KAl5O2N4 (I-4m2) by r2SCAN+rVV10 → net magnetic moment μ 0.00 μB per atom
rhombohedral Ga15 N15 Si2 (#160) by r²SCAN → net magnetic moment μ 0.00 μB per atom
cubic Bi5 Gd3 O12 (#217) by r²SCAN (remark: the magnetic order is undecided) → net magnetic moment μ 0.35 μB per atom
trigonal Cs1 Cu3 S2 (#164) by r2SCAN+rVV10 → net magnetic moment μ 0.00 μB per atom
rhombohedral Ag2 C1 Ti2 (#166) by r²SCAN → net magnetic moment μ 0.00 μB per atom
Lu3NiRh2 (P4/mmm) by r²SCAN → net magnetic moment μ 0.00 μB per atom
tetragonal Ga3 Rb1 (#119) by r2SCAN+rVV10 → net magnetic moment μ 0.00 μB per atom
tetragonal Ge1 Na2 O5 Ti1 (#129) by r²SCAN → net magnetic moment μ 0.00 μB per atom